DFT results

DFT (r2SCAN) run on Sc5Si3 (space group P63/mcm) finished: work of adhesion to Cu(001) by r2SCAN = 2.45 J/m², energy of the interface with Cu(001) by r2SCAN = 0.71 J/m², wetting ratio with Cu(001) by r2SCAN = 0.70